DFT results

| compound | system | functional | remark | result |
|---|---|---|---|---|
| amorphous Ta3N5 | reaction Ta-N + HCl → Ta-Cl + H-N of one molecule with one Ta-N bond, lowest found in a search over such bonds | rev-vdW-DF2 on r2SCAN+rVV10 geometries | the same calculation in r2SCAN+rVV10 missed its lab check on reaction energies; a learned potential made the glass; the search is unsure in glasses with a metal; the attacked bond doesn't fully break | reaction energy (from the free gas and the empty glass, negative if favourable) -1.08 eV |
| CH3CH2C* → CH3CHC* + H* step on Al-terminated D0₂₃-ZrAl3(110) | - | r2SCAN+rVV10//rev-vdW-DF2 | not checked against measurements | reaction energy (each species adsorbed separately) 0.15 eV |
| SiH2Cl2* ⟶ SiHCl2* + H* on a 19.1 nm⁻² Ir-precovered, Si-terminated IrSi(011) surface (b < a < c) | lateral cell area: 1.57 nm² | rev-vdW-DF2 | not checked against measurements; the surface itself rearranges; it may split as it lands; an adsorbed state may be short-lived | reaction energy (each species adsorbed separately) -1.98 eV |
| five-coordinate site of α-AlF3(01-12) | ligand transfer F* + HBr → Br* + HF, which hands Br to a top Al atom (originally bonded to 5 F), A = 1.92 nm² per surface cell | HSE06-D3(BJ)//r2SCAN+rVV10 | not checked against measurements; the ligand ends on another atom | reaction energy (from the most strongly bound state found to the separated products) 1.45 eV |
| CH3C(CH2)NC(CH2)NC(CH2)CH3* → CH3C(CH)NC(CH2)NC(CH2)CH3* + H* step on a η2-CuAl(001) slab with Al/Cu termination, Miller indices referred to axes b < c < a | - | r2SCAN+rVV10//rev-vdW-DF2 | not checked against measurements | reaction energy (each species adsorbed separately) 0.07 eV |
| reaction TaH3(NH3)Cp2* → TaH3Cp2* + NH3* on N-terminated ε-TaN(10-11) | - | r2SCAN+rVV10//rev-vdW-DF2 | this method puts whole depositions too far uphill; an adsorbate's ring lies on the surface, and has nearly left its metal | reaction energy (each species adsorbed separately) -1.65 eV |
| HCHO* → HCO* + H* step on Mo(110) with a PhCH3 precoverage of 1.1 nm⁻² | lateral cell area: 1.75 nm² | optB88-vdW//rev-vdW-DF2 | not checked against measurements | reaction energy (each species adsorbed separately) -0.45 eV |
| step HCOOH* → HCO* + OH* on the (10-15) surface of ruthenium precovered with 1.8 (Cp) per nm² | lateral cell area: 1.69 nm² | rev-vdW-DF2 | not checked against measurements | reaction energy (each species adsorbed separately) -1.18 eV |
| splitting of Ru(CH3)F4* into RuF4* + CH3* on the mixed aluminum/ruthenium-terminated RuAl(110) surface | - | r2SCAN+rVV10//rev-vdW-DF2 | this method puts whole depositions too far uphill; the energy of spin polarization is rev-vdW-DF2's; the slab's lower magnetic state isn't used | reaction energy (each species adsorbed separately) -0.46 eV |
| fluorinated anatase TiO2(101) (5.2 terminal F nm⁻², 5.2 bridging F nm⁻²) | etch step *TiF + *O + HF(g) + H2O(g) → *TiF-F + *O-H + H2O(g), where F is shared with Ti (HF splitting its H-F bond over TiF and O, with H2O as the proton's relay), at a site with one Ti that starts bonded to O at 1.86, O at 1.93, O at 1.93, O at 1.96, O at 2.00 and F at 1.98 Å, 1.16 nm² cell | HSE06-D3(BJ)//r2SCAN+rVV10 | not checked against measurements; the product is barely a minimum | reaction energy (from the separated reactants to the adsorbed products, before desorption) -0.01 eV; desorption energy of the gaseous product 0.70 eV |
| reaction AlH2(Cp)* → AlH(Cp)* + H* on Al/Cu-terminated θ-CuAl2(101) | - | RPBE//rev-vdW-DF2 | this method puts whole depositions too far uphill | reaction energy (each species adsorbed separately) -0.58 eV |
| β-Si3N4(0001) with 6.0 F and 6.0 NH per nm² | etch step (*N)2SiF2 + CH3F(g) → (*N)SiF3 + *N(CH3) (CH3F breaking the Si-N back bond; once the site has reacted with 1 HF; the site also has a dative bond to *NH2), 1.50 nm² cell | RPBE//r2SCAN+rVV10 | not checked against measurements; other bonds change too | reaction energy (from the separated reactants to the product, at the best site found) 1.02 eV |
| the reaction Ni(CO)4* + O* → Ni(CO)3* + CO2* on Ni(111) | - | rev-vdW-DF2 | this method puts whole depositions too far uphill | reaction energy (each species adsorbed separately) -0.02 eV |
| splitting of surface-bound NH3 into surface-bound NH2 and one hydrogen adatom on iridium (211) precovered with methylcyclopentadienyl at an areal density of 1.6 nm⁻² | lateral cell area: 1.82 nm² | RPBE//rev-vdW-DF2 | not checked against measurements | reaction energy (each species adsorbed separately) -0.65 eV |
| the reaction Al(CH3)3* → Al(CH3)2* + CH3* on Al/Co-terminated CoAl(110) precovered with 14.3 Al per nm² | 0.91 nm² cell | r2SCAN+rVV10//rev-vdW-DF2 | this method puts whole depositions too far uphill; an adsorbed state may be short-lived; it may split as it lands; the slab's lower magnetic state isn't used | reaction energy (each species adsorbed separately) -0.19 eV |
| F atom transfer from adsorbed AlFI2 to the Al-terminated Ni2Al3(10-11) surface, leaving AlI2* | - | rev-vdW-DF2 | this method puts whole depositions too far uphill | reaction energy (each species adsorbed separately) 0.22 eV |
| CHCCHCHCC* → CCCHCHCC* + H* on Rh(100) | - | RPBE//rev-vdW-DF2 | not checked against measurements | reaction energy (each species adsorbed separately) 0.17 eV |
| bond cleavage in CHNC* yielding CH* and CN* on the Sc/Si-terminated (010) facet of ScSi (axes chosen so that c < a < b) | - | RPBE//rev-vdW-DF2 | not checked against measurements | reaction energy (each species adsorbed separately) -1.15 eV |
| reaction Si2H6* → SiH3SiH2* + H* on Si-terminated MnP-type RhSi(011) (axes b < a < c) precovered with 4.4 CH2CHCH2 per nm² | lateral cell area: 1.58 nm² | rev-vdW-DF2 | not checked against measurements; an adsorbed state may be short-lived; the layer rearranges into a higher form than its reference, and a lower one may exist | reaction energy (each species adsorbed separately) -0.95 eV |
| reaction SiH4* → SiH3* + H* on Si-terminated CoSi2(111) precovered with 2.7 Me-amd per nm² | 1.49 nm² cell, Me-amd: N,N'-dimethylacetamidinate | rev-vdW-DF2 | not checked against measurements; the layer rearranges into a lower form than its reference; the layer has a lower arrangement that the search missed | reaction energy (each species adsorbed separately) -0.98 eV |
| SiH3CH3_ad → CH3_ad + SiH3_ad on NiSi(010) (Ni/Si-term., b < a < c) | - | RPBE//rev-vdW-DF2 | not checked against measurements; a pose with a barely broken bond is lower | reaction energy (each species adsorbed separately) -0.38 eV |
| reaction SiH3CH3* → SiH2CH3* + H* on Si-terminated PtSi(011) (axes b < a < c) precovered with 3.8 CH2CHCH2 per nm² | lateral cell area: 1.58 nm² | r2SCAN+rVV10//rev-vdW-DF2 | not checked against measurements | reaction energy (each species adsorbed separately) -0.45 eV |
| otherwise unpassivated AlSb(110) surface | reaction C2H5* + H* → C2H6(g) (recombinative desorption) at two bonded surface atoms (Al-C2H5 and Sb-H), lateral cell area of 1.61 nm² | RPBE//r2SCAN+rVV10 | not checked against measurements | reaction energy (to the separated products) -0.66 eV; reaction energy (to the adsorbed products, before desorption) -0.49 eV; desorption energy of the gaseous product -0.17 eV |
| SrTiO3 in non-crystalline form | reaction Sr-O + H2 → Sr-H + H-O of one molecule with one Sr-O bond, one representative site: d(Sr–O) = 2.59 Å, attacked Sr neighbors 7 O, leaving O neighbors 1 Ti + 3 Sr, ∠Sr–O–X = 89°, 97°, 110° from this bond | r2SCAN+rVV10 | this method missed its lab check on reaction energies; a learned potential made the glass; other bonds change too; the search is unsure in glasses with a metal; reducing the cations instead may be far more favourable; the attacked bond doesn't fully break | reaction energy (from the free gas and the empty glass, negative if favourable) 1.21 eV |